First-principles data

Formula & Space group & Case & Functional & Remark & Result & experiment \\
\hline
a Si dangling bond (backed by two C and one O) near the interface of SiO2 on 3C-SiC(001) & - & 0.8 Å into the 3C-SiC from interface 1, total charge 0, reaction: Si• + H2 → Si-H + H & HISS + transition-state theory with a kT/h prefactor & one path at one site in one model; may include a change elsewhere in the stack; the reactants have a lower arrangement; the same calculation in HSE06 missed its lab check & log10 of the zero-point-corrected forward rate per second (at 125 °C) 6.2; log10 of the zero-point-corrected forward rate per second (at 400 °C) 9.2 & - \\
p(2×2) asymmetric-dimer reconstruction of clean Ge(100) & - & F atom (in F4W; bonded to W; F-W 1.84 Å; one of 2 alike) of the adsorbed product of the step WF5* → WF4* + F* (earlier: WF6 dissociates at its bond to F), θ = 0.78 nm⁻² & r²SCAN ΔSCF on r²SCAN+rVV10 geometries & not checked against measurements; the product may have lower forms; less sure, as electrons probably drifted into a level that the hole pulls down & core-level F 1s binding-energy shift (relative to F bonded to W in gaseous WF6) -3.88 eV; final-state (screening) part of the F 1s shift (relative to F bonded to W in gaseous WF6) -2.42 eV & - \\
HfZrO$_4$ (HZO) & #7 & Al$_{Hf}$-Ta$_{Hf}$ associate, polar orthorhombic phase, Hf and Zr in alternate (001) planes, charge +1, spin 1/2, about C1 symmetry, nucleus: Ta with 7 O at 1.92 to 2.28 Å, part of the defect, 4.18 Å from the atom with the most spin & PBEsol on HSE06 geometries & transition-metal guests' couplings missed their lab check; the PAW potential made test molecules' isotropic parts too large; the isotropic part lacks core polarization & isotropic ¹⁸¹Ta hyperfine coupling a 0.01 MHz & - \\
Ni-Al compound Ni$_2$Al$_3$ & #164 & Os$_{Al}$ defect, most stable of the symmetry-inequivalent sites, chemical-potential limits from the pure elements or the onset of spontaneous vacancies, other compounds neglected & optB86b-vdW on r²SCAN geometries & not checked against measurements & solution energy (Ni-rich, Os from bulk Os) 1.35 eV; solution energy (Al-rich, Os from bulk Os) 2.38 eV & - \\
bare GaAs(110) surface & - & C atom (bonded to H and 2 C; C-C 1.38 to 1.43 Å) of intact adsorbed Pt(MeCp)Me3, θ = 0.74 nm⁻² & HSE06 ΔSCF on r²SCAN+rVV10 geometries & not checked against measurements; partly dissociated, with a bond stretched by over 18% & core-level C 1s binding-energy shift (relative to C bonded to H, 2 C and Pt in gaseous Pt(MeCp)Me3, 1.41, 1.43 and 2.33 Å from its heavy neighbours) -1.24 eV & - \\
antipolar orthorhombic (Pbca) Hf$_{0.25}$Zr$_{0.75}$O$_2$ doped with 6.25 cat.% Si & - & σ = 0, single SQS configuration, Zr$_{23}$Hf$_7$Si$_2$O$_{64}$ & HSE06 on r²SCAN+rVV10 geometries & not checked against measurements & calculated band gap (counting any defect levels) 5.18 eV & - \\
Al grain-boundary diffusion in fcc Rh along the Σ5 (310)[001] symmetric tilt boundary & - & - & DFT (PBEsol) & the same calculation in r2SCAN missed its lab check & segregation energy from its most stable site in bulk Rh (negative if bound) -0.21 eV & - \\
monoclinic ZrO2 & P21/c & vanadium (V, which isn't a vacancy) on Zr's site, charge +2, spin 1/2, about C1 symmetry, nucleus: O with 1 V at 1.71 Å and 2 Zr at 2.28 to 2.45 Å, 2.6 Å from the atom with the most spin & HSE06 hybrid DFT & a lower, rearranged state exists & principal ¹⁷O hyperfine value (smallest in size) -0.17 MHz; principal ¹⁷O hyperfine value (middle in size) -0.78 MHz; principal ¹⁷O hyperfine value (largest in size) -13.3 MHz; core-polarization part of the isotropic ¹⁷O hyperfine coupling 3.50 MHz & - \\
amorphous In-Ga mixed oxide with a molar In-to-Ga ratio of 2:1 & - & O atom (bonded to 3 In and 1 Ga; 3.11 Å from the defect) at an O vacancy (charge +2; the missing O was bonded to 2 In and 1 Ga; nearest metals Ga at 2.0 Å, In at 2.3 Å, In at 2.5 Å, Ga at 2.7 Å and In at 3.0 Å) & HSE06 on r²SCAN geometries & such values missed their lab check; a learned potential made the glass & quadrupole coupling C_Q of ¹⁷O 2.54 MHz & - \\
additional titanium atom in an amorphous Si-rich SiN:H matrix with 13 atomic percent hydrogen & - & lowest-energy site per supercell, averaged over supercells & DD-PBE0 on r²SCAN geometries & not checked against measurements; the glass is a bond-switching model; the guest binds to a flaw of the glass in some cells & transition level above valence band (+3/+2) 0.13 eV & - \\
Ru2Al3 & I4/mmm & free-standing 0.71 nm thick (001) film, 5 atomic layers, both faces Al-terminated and cut 1.26 Å above the next Ru layer, 300 K, current along [110] & PBEsol on rescaled r²SCAN geometries & not checked against measurements & ballistic conductance per width 4.24 G₀/nm; ballistic conductance per cross-sectional area 0.460 ×10¹⁵ S/m²; ratio to the bulk's ballistic conductance per area 0.889; ratio to the bulk's conductivity (at the same constant relaxation time) 1.18 & - \\
OH-terminated α-cristobalite SiO$_2$(101) with 4.9 single Si-OH groups per nm² & - & band of the torsion of OH bonded to Si (mixed with the bend of OH bonded to Hf; the lower in wavenumber of 2 such; one mode per cell) at the reacting site after the step Hf-O-H* + GaMe3 → Hf-O-GaMe2* + CH4 (earlier: HfCl4 binds at O-H and loses Cl as HCl, then H2O replaces the grafted group's Cl with OH, releasing HCl (three times)), in-plane cell area of 1.6 nm² & r²SCAN+rVV10 & not checked against measurements; the product may have lower forms & infrared intensity (per cell, field normal to the surface) 20 km/mol & - \\
O vacancy with added 2 Cl near the interface of SiO2 on Si(001) (model 2) & - & 0.8 Å deep in Si, measured from interface 1 & HISS & one site in one model; a metastable level in HSE06; the same calculation in HSE06 missed its lab check & transition level above valence band of Si (+2/+1) 0.19 eV & - \\
IrO2 & P42/mnm & rutile-type structure, in shear on (001) along [010], other stresses relaxed & RPBE & - & true shear stress (at 1.4% shear strain) 1.52 GPa; true shear stress (at 3.5% shear strain) 3.81 GPa; true shear stress (at 7% shear strain) 7.62 GPa; true shear stress (at 10.5% shear strain) 11.4 GPa; true shear stress (at 14% shear strain) 15.3 GPa; true shear stress (at 17.5% shear strain) 19.0 GPa & - \\
gaseous WCl4(OiPr)2 & - & name: tetrachlorodiisopropoxotungsten & ωB97X-D3(BJ) & - & zero-point energy 5.569 eV & - \\
amorphous phase of In-Ga-Zn-O with 1:1:4 cation stoichiometry & - & In atom (bonded to 6 O; 3.56 Å from the defect) at an O vacancy with one H 3.6 Å away (charge -1; as H on metal; the missing O was bonded to 2 In and 2 Zn; the metals nearest to the vacant site are In at 1.8 Å, In at 2.1 Å, Zn at 2.3 Å, Zn at 2.4 Å and In at 3.5 Å) & r2SCAN meta-GGA & such values missed their lab check, which had only other elements; a learned potential made the glass; it may ionize in a larger cell; metals trap two of the electrons, and in HSE06 such forms are almost never as stable as charge +1 & quadrupole coupling C_Q of ¹¹⁵In 190 MHz; field-gradient asymmetry η 0.66 & - \\
gas-phase reaction HfCl3(OSiH3) → HfCl2(OSiH3) + Cl & - & - & a collision-limit estimate on CCSD(T)//PBE0-D3(BJ) & not checked against measurements & log10 of an upper bound on the high-pressure rate constant in s⁻¹ (200 °C) -38.5; log10 of an upper bound on the high-pressure rate constant in s⁻¹ (300 °C) -28.8; log10 of an upper bound on the high-pressure rate constant in s⁻¹ (400 °C) -21.9 & - \\
CHCCHCHCHO on Pt(111) & - & - & r²SCAN+rVV10//rev-vdW-DF2 & the same calculation in rev-vdW-DF2 missed its lab check & adsorption energy (negative if bound) -3.98 eV; formation energy (against CH4(g), H2O(g) and H2(g)) 6.16 eV & - \\
Si$_2$N$_2$O (disilicon dinitride oxide) & #36 & N$_{O}$-O$_{N}$ associate, charge +1, spin 1/2, about C1 symmetry, nucleus: N with 3 Si at 1.71 to 1.73 Å, 2.76 Å from the atom with the most spin & HSE06 hybrid DFT & - & principal ¹⁴N hyperfine value (smallest in size) -0.42 MHz; principal ¹⁴N hyperfine value (middle in size) -0.54 MHz; principal ¹⁴N hyperfine value (largest in size) 5.48 MHz; core-polarization part of the isotropic ¹⁴N hyperfine coupling -1.82 MHz & - \\
initially bare Si(100), with buckled dimers (p(2×2)), after adding 13.5 F per nm² & - & one impact of a neutral 5 eV F atom, incident along the normal, aimed at a point 0.1 Å from the highest Si atom, on a line that passes 1.30 Å from F 0.8 Å above the top and 1.50 Å from F 0.6 Å above the top, slab at 0 K, at the moment of the greatest force on the projectile & r²SCAN+rVV10 on r²SCAN geometries & not checked against measurements; one trajectory, not a mean & potential energy (relative to the slab at rest and the projectile far away) 0.42 eV & - \\
elementary step CHCHCC(O)CH2CH2CC* + O* → CCHCC(O)CH2CH2CC* + OH* on Ir(100) & - & - & RPBE//rev-vdW-DF2 & - & activation barrier from the separately adsorbed reactants 0.95 eV & - \\
wurtzite gallium nitride & - & Ca$_{Ga}$-Li$_{i}$ associate, charge +1, spin 1/2, about Cs symmetry, nucleus: Ga with 4 N at 1.93 to 1.95 Å, 3.27 Å from the atom with the most spin & DD-PBE0 on HSE06 geometries & the isotropic part lacks core polarization & isotropic ⁶⁹Ga hyperfine coupling a -10.3 MHz; axial ⁶⁹Ga hyperfine coupling b (A∥ = a + 2b) 0.54 MHz & - \\
GaN:Zn,Ge (25 and 25 cat%, respectively), layered hexagonal structure with the layers fixed flat & - & σ = 0, single SQS configuration, Ga$_{24}$Zn$_{12}$Ge$_{12}$N$_{48}$ & r²SCAN+rVV10 & - & volume per cation site 22.28 Å³; c/a ratio 1.423 & - \\
the reaction Zr(CH3)2Cp2* → Zr(CH3)Cp2* + CH3* on Si-terminated ZrSi2(021) (axes c < a < b) & - & - & rev-vdW-DF2 & the saddle is mainly another motion than the bond's breaking & Zr-C distance in the transition state (breaking bond) 2.70 Å; magnitude of the transition state's imaginary frequency (rigid slab) 104 cm-1; net Bader charge on the adsorbate in the transition state -0.69 e; zero-point correction to the forward barrier -0.03 eV & - \\
reaction Al(N(CH3)2)2Cl* → Al(N(CH3)2)Cl* + N(CH3)2* on Al/Cu-terminated η2-CuAl(001) (axes b < c < a) & - & - & r²SCAN+rVV10//rev-vdW-DF2 & the same calculation in rev-vdW-DF2 missed its lab check; the barrier may be too low, as DFT didn't follow the whole path & activation barrier from the adsorbed reactant 1.11 eV; energy of the transition state relative to the gas-phase reactant -2.27 eV & - \\
HBr adsorbate on a clean NiO(100) substrate & - & coverage 0.73 per nm², reacted: split into Br (on Ni) and H (on O), 1 Br-H bond opened & r²SCAN+rVV10 & not checked against measurements; no Hubbard U & reactive adsorption energy from the gas (negative if exothermic) -1.45 eV & - \\
LiF (100) & - & ligand transfer F* + Htfac → tfac* + HF (tfac = trifluoroacetylacetonate), which hands tfac to a top Li atom (originally bonded to 5 F), surface area of 1.18 nm² per cell & ωB97M-V//r²SCAN+rVV10 & r2SCAN+rVV10 missed its lab check on barriers; a higher saddle may lie on the way; a lower path may exist; the barrier may be largely the molecule's release from another site; the saddle may be that of another motion & activation barrier (from the adsorbed state) 1.96 eV; transition-state energy (relative to the separated reactants) 1.24 eV; reverse barrier (from the adsorbed products) 0.09 eV & - \\
(110) face of rutile SnO$_2$ without adsorbates & - & ligand transfer O* + COCl2 → O-COCl* + Cl*, which hands Cl to a top Sn atom (originally bonded to 5 O), surface area of 1.29 nm² per cell & r²SCAN+rVV10 & not checked against measurements; sensitive to the slab's thickness & adsorption energy before reaction (negative if bound) -1.25 eV; reaction energy (from the separated reactants to the product) -2.94 eV; reaction energy (from the separated reactants to the product, at the best site found) -3.05 eV & - \\
amorphous phase of In-Ga-Zn-O with 2:1:2 cation stoichiometry & - & Zn atom (bonded to 5 O; to 4 O without the defect; 3.53 Å from the defect) at an O vacancy (charge +2; the missing O was bonded to 1 In, 1 Ga and 1 Zn; nearest metals Ga at 1.9 Å, Zn at 2.0 Å, In at 2.6 Å, Ga at 3.3 Å and Ga at 3.3 Å) & HSE06 on r²SCAN geometries & such values missed their lab check; a learned potential made the glass; includes a lasting rearrangement of the glass & quadrupole coupling C_Q of ⁶⁷Zn -10.4 MHz & - \\
amorphous Ga-Zn oxide (Ga:Zn = 1:1) & - & O atom (bonded to 2 Ga and 1 Zn; 3.34 Å from the defect) at interstitial H (charge -1; as a hydroxyl; nearest metals Zn at 2.2 Å, Zn at 2.5 Å, Ga at 2.7 Å, Ga at 2.8 Å and Ga at 3.0 Å) & HSE06 on r²SCAN geometries & such values missed their lab check; a learned potential made the glass; metals trap two of the electrons; the sign means little, as η is near 1 & quadrupole coupling C_Q of ¹⁷O -4.11 MHz & - \\
Mo-Al compound Mo$_3$Al & #223 & Cr$_3$Si-type & RPBE & - & lattice constant a 4.991 Å & a = 4.95 Å (A15) \\
RuO4 adsorbed on Ru(10-15) precovered with 8.9 CO per nm² & - & 1.35 nm² cell & r²SCAN+rVV10//rev-vdW-DF2 & the same calculation in rev-vdW-DF2 missed its lab check on clean surfaces; the layer rearranges into a higher form than its reference, and a lower one may exist; it may split as it lands; the search may have missed a lower arrangement of the layer & change in adsorption energy from the clean surface (positive if weaker) 2.25 eV & - \\